Simulation summary

Q: What does B3LYP-D4/C-PCM with no outer waters give for [Ta(OH)3(H2O)3]2+ in water (distorted octahedral, singlet)?
A: The O-H bond distance (most positive H) is 0.973 Å, the ZPVE is 291.9 kJ/mol and the CN_Ta is 6.